ωB97X-D3(BJ) run on gas-phase encounter complex of Si(CH₃)₃(OCH₃) and Si(O)(OSiH₃)₃ leading to Si(CH₂)(CH₃)₂(OCH₃) and Si(OH)(OSiH₃)₃, doublet; second reactant: a molecular model of a non-bridging oxygen, which is an Si-O radical; surface modeled: silica finished: C-H distance (bond that the reaction breaks) = 1.10 Å, C-H Mayer bond order (bond that the reaction breaks) = 0.91, O-H distance (bond that the reaction forms) = 2.61 Å, O-H Mayer bond order (bond that the reaction forms) = 0.00
ωB97X-V run on reactant complex of the gas-phase abstraction Ru(chd)(CO)3 + OH → Ru(cyclo[CH2CHCHCHCHCH])(CO)3 + H2O, doublet; chd: 1,3-cyclohexadiene finished: C-H distance (bond that the reaction breaks) = 1.10 Å, C-H Mayer bond order (bond that the reaction breaks) = 0.93, O-H distance (bond that the reaction forms) = 4.48 Å, O-H Mayer bond order (bond that the reaction forms) = 0.00
ωB97X-D3(BJ) run on the gas-phase reaction Si(CH3)3(N(CH3)2) + Si(O)(OSiH3)3 → Si(CH2)(CH3)2(N(CH3)2) + Si(OH)(OSiH3)3, second reactant: a molecular model of a non-bridging oxygen, which is an Si-O radical; surface modeled: silica finished: C-H distance (reacting bond in the first reactant) = 1.10 Å, C-H Mayer bond order (reacting bond in the first reactant) = 0.92, Hirshfeld charge on the C at the reaction site in the first reactant = -0.24 e
PBE0-D3(BJ) run on gaseous CH2CCO finished: C-H distance = 1.09 Å, shortest C-C distance = 1.290 Å, longest C-C distance = 1.32 Å, C-O distance = 1.16 Å
ωB97X-D3(BJ) run on the reactant complex of the gas-phase reaction Si(OCH3)3(CH2CH2CH3) + Si(O)(OSiH3)3 → Si(OCH3)3(CH2CHCH3) + Si(OH)(OSiH3)3, doublet; second reactant: a molecular model of a non-bridging oxygen, which is an Si-O radical; surface modeled: silica finished: C-H distance (bond that the reaction breaks) = 1.10 Å, C-H Mayer bond order (bond that the reaction breaks) = 0.95, O-H distance (bond that the reaction forms) = 2.61 Å, O-H Mayer bond order (bond that the reaction forms) = 0.00
ωB97X-D3(BJ) run on entrance-channel complex of the gas-phase Al(CH₃)₃ + CH₃ → Al(CH₂)(CH₃)₂ + CH₄ abstraction, S = 1/2 finished: C-H distance (bond that the reaction breaks) = 1.10 Å, C-H Mayer bond order (bond that the reaction breaks) = 0.93, C-H distance (bond that the reaction forms) = 3.41 Å, C-H Mayer bond order (bond that the reaction forms) = 0.00
ωB97X-D3(BJ) run on gaseous CHClI2⁻, doublet, in loosely held pieces, anion of: chlorodiiodomethane finished: C-H distance = 1.094 Å, C-Cl distance = 1.699 Å, shortest C-I distance = 2.047 Å
ωB97X-D3(BJ) run on transition state of the gas-phase abstraction Ni(acac)2 + CH3 → Ni(CH3C(O)CHC(CH2)O)(acac) + CH4, quartet path; acac: acetylacetonate finished: C-H distance (breaking bond) = 1.29 Å, C-H Mayer bond order (breaking bond) = 0.56, C-H distance (forming bond) = 1.40 Å, C-H Mayer bond order (forming bond) = 0.49
ωB97X-D3(BJ) run on gas-phase PtCl₂(CO)₂ + CH₄ → PtH(CH₃)Cl₂(CO)₂ oxidative addition transition state, on the singlet surface finished: C-H distance (breaking bond) = 1.45 Å, C-H Mayer bond order (breaking bond) = 0.44, Pt-C distance (forming bond) = 2.19 Å, Pt-C Mayer bond order (forming bond) = 0.55, Pt-H distance (forming bond) = 1.62 Å, Pt-H Mayer bond order (forming bond) = 0.54
ωB97X-D3(BJ) run on the transition state of the gas-phase abstraction Hf(CH3O)4 + H → Hf(CH3O)3(HCHO) + H2, doublet path finished: C-H distance (breaking bond) = 1.31 Å, C-H Mayer bond order (breaking bond) = 0.56, H-H distance (forming bond) = 1.00 Å, H-H Mayer bond order (forming bond) = 0.43
ωB97X-D3(BJ) run on gas-phase abstraction Ti(N(CH3)2)4 + H → Ti(CH3NCH2)(N(CH3)2)3 + H2 finished: C-H distance (reacting bond in the first reactant) = 1.11 Å, C-H Mayer bond order (reacting bond in the first reactant) = 0.94, Hirshfeld charge on the Ti in the first reactant = 0.51 e, Hirshfeld charge on the C at the reaction site in the first reactant = -0.06 e
ωB97X-D3(BJ) run on gas-phase abstraction Ru(PhEt)(chd) + H → Ru(cyclo[CH2CHCHCHCHCH])(PhEt) + H2, PhEt: ethylbenzene, chd: 1,3-cyclohexadiene finished: C-H distance (reacting bond in the first reactant) = 1.11 Å, C-H Mayer bond order (reacting bond in the first reactant) = 0.94, Hirshfeld charge on the Ru in the first reactant = 0.32 e, Hirshfeld charge on the C at the reaction site in the first reactant = -0.08 e